First-principles data

Crystal  Symmetry  Theory  Result
GaMo2C  R3m  GGA-PBEsol  density of states within about 0.2 eV of the Fermi level 0.523 states/eV per atom; mean Fermi velocity 4.599 10⁵ m/s
FeLuSi  P4/nmm  HISS  theoretical band gap 0.00 eV